{"formula": "Rb2LiBi", "sg": "Cmcm", "case": "+2% biaxial strain in the (001) plane, other dimensions held", "xc": "HSE06", "lowest zone-center optical phonon frequency (negative if imaginary) [cm^-1]": 37.88}
{"formula": "anti-rutile dititanium nitride", "case": "+1.5% strain applied along the [110] axis", "xc": "GFN1-xTB (tight binding)", "lowest zone-center optical phonon frequency (negative if imaginary) [cm^-1]": -138.6}
{"formula": "Cs4KF5", "sg": "I4", "xc": "r2SCAN", "mean atomic volume [Å^3/atom]": 25.5}
{"formula": "AcK₂LaTe₄", "sg": "No. 10", "xc": "MACE-MPA-0 (machine-learned potential)", "lowest zone-center optical phonon frequency (negative if imaginary) [cm^-1]": 41.11}
{"formula": "PtNi5", "sg": "P-6m2", "case": "+1.5% biaxial strain in the (0001) plane", "xc": "PBEsol+SOC", "density of states N(E) averaged over approximately EF ± 0.2 eV [states/eV per atom]": 1.992, "maximum local spin moment [μB]": 0.701, "maximum absolute local orbital moment [μB]": 0.068}
{"formula": "C₂SiTa", "sg": "No. 160", "xc": "SevenNet-0 (machine-learned potential)", "formation energy per atom [eV per atom]": -0.13}
{"formula": "Co₄PtTi", "sg": "No. 216", "xc": "r2SCAN", "remark": "doubtful", "a-axis length [Å]": 6.665, "crystal density [g/cm^3]": 10.74, "average nearest-neighbor distance ⟨dNN⟩ [Å]": 2.487}
{"formula": "ordered Hf₀.₅Zr₀.₅SnS₄", "sg": "No. 12", "xc": "r2SCAN+rVV10", "remark": "doubtful: it includes the strain energy of another functional's geometry", "formation energy per atom [eV per atom]": -1.17}
{"formula": "Al₄Ca₃Zn₂", "sg": "No. 189", "xc": "MACE-MPA-0 (machine-learned potential)", "mean atomic volume [Å^3/atom]": 21.6}
{"formula": "AsBaISr", "sg": "No. 160", "xc": "optB88-vdW", "remark": "doubtful", "directionally averaged hole effective mass (harmonic mean) [m0]": 0.660}
{"formula": "NaAg4I5", "sg": "I4/mmm", "xc": "EV93", "electron band mass [m0]": 0.49}
{"formula": "IrScSi₃", "sg": "No. 107", "case": "constrained to the YIrSi₃ lattice", "xc": "PBEsol+SOC", "density of states N(E) averaged over approximately EF ± 0.2 eV [states/eV per atom]": 0.314}
{"formula": "PdPtTiY", "sg": "No. 216", "xc": "BLYP", "mean atomic volume [Å^3/atom]": 19.5}
{"formula": "TiCrSn2O8", "sg": "Immm", "xc": "SCAN", "remark": "doubtful: it includes the strain energy of another functional's geometry", "formation energy per atom [eV per atom]": -2.32}
{"formula": "ordered Sn₀.₄Si₀.₄Ge₀.₂", "sg": "No. 160", "case": "-0.8% strain applied along the [0001] axis", "xc": "PBEsol", "mean atomic volume [Å^3/atom]": 25.9}
{"formula": "sphalerite-type cadmium selenide", "case": "-1% strain applied along the [110] axis", "xc": "r2SCAN", "crystal density [g/cm^3]": 5.513, "average nearest-neighbor distance ⟨dNN⟩ [Å]": 2.654, "smallest first-neighbour distance of cadmium [Å]": 2.654, "distance from Cd to its farthest first-shell neighbor [Å]": 2.657, "mean lateral strain ε_lat [%]": 0.356, "measured": "unstrained CdSe (zincblende, F-43m): density = 5.67 g/cm³"}
{"formula": "platinum digermanide (PtGe₂)", "sg": "No. 225", "case": "constrained to the PtSn₂ lattice", "xc": "rev-vdW-DF2", "lowest zone-center optical phonon frequency (negative if imaginary) [cm^-1]": 70.27}
{"formula": "ordered AlP₀.₅As₀.₂₅Sb₀.₂₅", "sg": "No. 38", "case": "biaxial ε∥ = +1.5%, (001) plane", "xc": "HSE06", "theoretical smallest direct gap [eV]": 1.304}
{"formula": "BaMg", "sg": "No. 123", "xc": "HSE06", "theoretical energy band gap [eV]": 0.00}
{"formula": "ordered In₀.₅Ga₀.₅P₀.₅Sb₀.₅", "sg": "No. 156", "case": "shear strain of +4.5% between the [0001] and [11̄00] directions", "xc": "HSE06", "theoretical energy band gap [eV]": 0.53}
{"formula": "Nb6CN5", "sg": "P-3m1", "xc": "mBEEF", "mean atomic volume [Å^3/atom]": 10.7}
{"formula": "AsCa₄ClTe₂", "sg": "No. 139", "xc": "BLYP", "theoretical energy band gap [eV]": 1.63}
{"formula": "ordered Ga₀.₇₅Al₀.₂₅As₀.₂₅Sb₀.₇₅", "sg": "No. 25", "case": "biaxial ε∥ = -2.4%, (100) plane", "xc": "r2SCAN", "remark": "without LO-TO splitting", "highest Γ-point phonon frequency [cm^-1]": 347}
{"formula": "Rh₃Ti", "sg": "No. 221", "case": "+1.5% strain applied along the [111] axis", "xc": "BEEF-vdW", "remark": "without LO-TO splitting", "highest Γ-point phonon frequency [cm^-1]": 219}